First-principles data

[PBEsol ΔSCF on r2SCAN+rVV10 geometries] hydroxylated (-111) face of monoclinic-phase HfO2 bearing 2.3 terminal and 2.3 bridging OH groups per square nanometer, C atom (bonded to H, C and N; one of 2 alike) of intact adsorbed 1,3-dimethylimidazol-2-ylidene, at a coverage of 0.76/nm² (remark: its lab check passed, but had no case like this): C 1s BE (vs. E_vac of the adsorbate-free surface, one-point calibration to experiment) = 291.31 eV
[r2SCAN+rVV10] Si(100)-2×1 slab with one OH on every dimer atom on one side of the row and one H on every dimer atom on the other, reaction O-H* + ZrCl4 → O-ZrCl3* + HCl (first ligand exchange), periodic cell with a 1.18 nm² cross section (remark: not checked against measurements): adsorption energy E_ads of the reactant (negative = exothermic) = -1.26 eV, energy of reaction ΔEr (reactants and products both separated) = -0.50 eV, reaction energy ΔE from non-interacting reactants to adsorbed products, desorption not included = -0.71 eV, ΔE_des (gaseous product) = 0.21 eV
[LAK on r2SCAN geometries] low-density a-InGaZnO4 (ρ = 4.75 g/cm³), O atom (neighbours Zn at 1.89 Å (which has 3 O), In at 2.10 Å (4 O), In at 2.13 Å (5 O); 2.67 Å from the defect) at an O vacancy holding two H (charge +1; as H2; the missing O was bonded to 2 In, 1 Ga and 1 Zn; nearest metals Zn at 2.2 Å, Ga at 2.3 Å, In at 2.6 Å, In at 2.6 Å and Ga at 3.2 Å) (remark: not checked against measurements; a learned potential made the glass; this form is never the stable one in HSE06): isotropic ¹⁷O hyperfine constant a_iso = -60.5 MHz, ¹⁷O hyperfine coupling Axx (smallest-magnitude principal value) = -50.0 MHz, ¹⁷O HFC tensor principal value of intermediate magnitude = -50.4 MHz, ¹⁷O hyperfine principal value (largest in magnitude) = -81.1 MHz
[DD-r2SCAN] 4H-silicon carbide, S_C center, C_h site, net magnetic moment 0 μB when the charge is +2 and 1 μB when it is +1 (remark: such values missed their lab check): Franck–Condon relaxation energy in charge state +2 after a vertical transition from charge state +1 = 0.75 eV, HR factor, q = +2, starting at the q = +1 geometry = 13, effective vibrational energy ħΩ of the charge +2 state along the +2/+1 configuration coordinate = 56 meV, effective vibrational energy ħΩ of the charge +1 state along the +2/+1 configuration coordinate = 46 meV, FWHM at 0 K of the luminescence from hole capture by a centre of charge +1 = 0.53 eV